DFT results

Calculations on a (11-20) slab of Al4 N1 P3 in R3m, #160 (5.5 Å thick film) with HISS yield a calculated direct gap Eg,dir of 1.590 eV.
Calculations on a (11-20) film of C1 F2 Y2 (thickness ≈ 7 Å, indices referred to the ordered cell, Lu substituted for the outermost Y) with DFT-HSE06 yield a calculated direct gap Eg,dir of 1.945 eV.
Calculations on the (010) surface of Cu2SnTe3 in Imm2 (6.4 Å film) with WC (remark: doubtful: the gap is so narrow that the bands may be crossed or inverted) yield a calculated direct gap Eg,dir of 0.062 eV.
With DFT-HSE06, we obtain for K2BeO2 in P21/c a calculated direct gap Eg,dir of 4.818 eV.